r²SCAN+rVV10 predicts that isolated Rh atom on a suspended pristine InSe monolayer (remark: not checked against measurements) has a barrier to pass through the sheet from its deepest site of 1.96 eV. HSE06+rVV10 on r²SCAN+rVV10 geometries predicts that Sc/GaS monolayer with one upper-face S monovacancy (one Sc atom, no substrate) (remark: not checked against measurements; leaving the opening costs more) has a barrier to pass through the sheet from its deepest site of 2.66 eV. HSE06+rVV10 on r²SCAN+rVV10 geometries gives Co/GaSe monolayer with one upper-face Se monovacancy (one Co atom, no substrate) (remark: not checked against measurements; leaving the opening costs more) a barrier to pass through the sheet from its deepest site of 2.55 eV. HSE06+rVV10 on r²SCAN+rVV10 geometries gives one Au atom on free-standing pristine monolayer InSe (remark: not checked against measurements; may not be converged) a barrier to pass through the sheet from its deepest site of 1.45 eV. RPBE on r²SCAN+rVV10 geometries gives one Y atom on a free-standing octahedral (1T) PtS2 monolayer missing one S atom from its upper face (remark: not checked against measurements) a barrier to pass through the sheet from its deepest site of 2.02 eV. r²SCAN+rVV10 predicts that Hf/InSe monolayer with one upper-face Se monovacancy (one Hf atom, no substrate) (remark: not checked against measurements; may not be converged; the atom pulls one of the sheet's from its place; the highest hop lies on one face, not in the crossing; a lower state that displaces an atom of the sheet isn't counted) has a barrier to pass through the sheet from its deepest site of 1.55 eV. r²SCAN+rVV10 predicts that Y adatom on free-standing 1H-MoS2 monolayer with a Mo monovacancy (remark: not checked against measurements; leaving the opening costs more) has a barrier to pass through the sheet from its deepest site of 3.47 eV. rev-vdW-DF2 on r²SCAN+rVV10 geometries gives one Ru atom on defect-free freestanding single-layer 1H-MoTe2 (remark: not checked against measurements) a barrier to pass through the sheet from its deepest site of 2.31 eV. RPBE on r²SCAN+rVV10 geometries predicts that one Ta atom on free-standing monolayer 1T-TiS2 with two S vacancies, one in each face and as close as they can be (remark: not checked against measurements; the empty opening is metastable; assumes that the spin changes freely; a lower state that displaces an atom of the sheet isn't counted) has a barrier to pass through the sheet from its deepest site of 2.00 eV. RPBE on r²SCAN+rVV10 geometries gives one Al atom on a free-standing trigonal-prismatic (1H) MoSe2 monolayer with two adjacent Se top-bottom pairs missing (remark: not checked against measurements; leaving the opening costs more) a barrier to pass through the sheet from its deepest site of 0.20 eV. rev-vdW-DF2 on r²SCAN+rVV10 geometries gives Cd adatom on free-standing graphene with a divacancy (remark: not checked against measurements) a barrier to pass through the sheet from its deepest site of 1.69 eV. HSE06+rVV10 on r²SCAN+rVV10 geometries predicts that one Mo atom on free-standing pristine monolayer InSe (remark: not checked against measurements; the top is a crossing of two electronic states; the highest hop lies on one face, not in the crossing; assumes that the spin changes freely) has a barrier to pass through the sheet from its deepest site of 1.84 eV.